Computed values

Compound & Symmetry & Method & Remark & Highest zone-center phonon frequency [cm⁻¹] \\
\hline
KPt$_{2}$Se$_{3}$ & R$\bar{3}$m & DFT (r2SCAN) & without LO-TO splitting & 225 \\